{"compound": "C₁₂H₁₀N₄O₃", "space_group": "No. 2", "method": "r2SCAN+rVV10", "ΔE_f [eV/atom]": -0.13}
{"compound": "ZrSeI", "space_group": "No. 59", "method": "r2SCAN+rVV10", "ΔE_f [eV/atom]": -1.38}
{"compound": "Ca5ScAg6", "space_group": "Cmmm", "method": "r2SCAN", "ΔE_f [eV/atom]": -0.26}
{"compound": "Tb₂O₅C", "space_group": "No. 63", "method": "r2SCAN", "ΔE_f [eV/atom]": -3.08}
{"compound": "Ir₆RuW", "space_group": "No. 123", "method": "r2SCAN", "ΔE_f [eV/atom]": -0.15}
{"compound": "SnUS₃", "space_group": "No. 62", "method": "r2SCAN+rVV10", "ΔE_f [eV/atom]": -1.22}
{"compound": "Zn₂Ti₅C₃", "space_group": "No. 166", "method": "r2SCAN", "ΔE_f [eV/atom]": -0.71}
{"compound": "Mg3NiIn", "space_group": "Pmma", "method": "r2SCAN", "ΔE_f [eV/atom]": -0.08}
{"compound": "Cu₄Ca₃Ba₂Tl₂O₁₂", "space_group": "No. 139", "method": "r2SCAN", "ΔE_f [eV/atom]": -1.81}
{"compound": "Al₅Sc₄Sr", "space_group": "No. 123", "method": "r2SCAN", "ΔE_f [eV/atom]": -0.38}
{"compound": "WEuBaKO₆", "space_group": "No. 216", "method": "r2SCAN", "ΔE_f [eV/atom]": -2.79}
{"compound": "Al₃IrNiCoZr₃", "space_group": "No. 174", "method": "r2SCAN", "ΔE_f [eV/atom]": -0.74}
{"compound": "CrPt6Cu", "space_group": "P4/mmm", "method": "r2SCAN", "ΔE_f [eV/atom]": -0.24}
{"compound": "AuPdCaGe₂", "space_group": "No. 119", "method": "r2SCAN", "ΔE_f [eV/atom]": -0.59}
{"compound": "AcCaNaBr₆", "space_group": "No. 163", "method": "r2SCAN+rVV10", "ΔE_f [eV/atom]": -2.15}
{"compound": "Y7C2NI12", "space_group": "P-1", "method": "r2SCAN+rVV10", "ΔE_f [eV/atom]": -1.54}
{"compound": "Pd2Ag8Au", "space_group": "C2/m", "method": "r2SCAN", "ΔE_f [eV/atom]": -0.07}
{"compound": "Cr2Pt6B", "space_group": "Fm-3m", "method": "r2SCAN", "ΔE_f [eV/atom]": -0.34}
{"compound": "Mg2ZnInGa", "space_group": "P21/m", "method": "r2SCAN", "ΔE_f [eV/atom]": -0.09}
{"compound": "Ni₂Tl₂NaF₇", "space_group": "No. 139", "method": "r2SCAN+U", "ΔE_f [eV/atom]": -2.29}
{"compound": "La6Ge3Se14", "space_group": "P3", "method": "r2SCAN+rVV10", "ΔE_f [eV/atom]": -1.67}
{"compound": "K2TlNpF8", "space_group": "I-4m2", "method": "r2SCAN", "ΔE_f [eV/atom]": -3.21}
{"compound": "Cu₄RhNi₄", "space_group": "No. 139", "method": "r2SCAN", "ΔE_f [eV/atom]": 0.07}
{"compound": "Cs₃ZnNO₃I₄", "space_group": "No. 62", "method": "r2SCAN+rVV10", "ΔE_f [eV/atom]": -1.27}